At the r2SCAN+rVV10 level, Li₀.₈₄₁Na₀.₁₅₉NbO₃ (space group R3c), 180° domain boundary on (112̄0) (the Y wall, one random arrangement of 220 sites) shows a mean Li bond length in the bulk-like region of a domain of 2.158 Å, a mean Nb bond length in the bulk-like region of a domain of 2.004 Å, a mean Na bond length in the bulk-like region of a domain of 2.288 Å, an avg. Li bond length, DW region of 2.174 Å, an avg. Nb bond length, DW region of 1.993 Å and an avg. Na bond length, DW region of 2.328 Å. According to r2SCAN+rVV10, the 180° domain wall on (11-20) in wurtzite LiI (the armchair inversion boundary, at -3% biaxial strain across the polar axis) has a mean Li bond length in the bulk-like region of a domain of 2.724 Å, an avg. Li bond length, DW region of 2.721 Å and an average bond distance around Li in the transition state of domain-wall migration of 2.711 Å. At the r2SCAN+rVV10 level, LiTaO₃ (space group R3c), 180° domain boundary on (101̄0) (X wall, -2% biaxial strain in the (0001) plane) shows a mean Li bond length in the bulk-like region of a domain of 2.101 Å, a mean Ta bond length in the bulk-like region of a domain of 1.984 Å, an avg. Li bond length, DW region of 2.117 Å, an avg. Ta bond length, DW region of 1.978 Å, an average bond distance around Li in the transition state of domain-wall migration of 2.102 Å and an average bond distance around Ta in the transition state of domain-wall migration of 1.977 Å.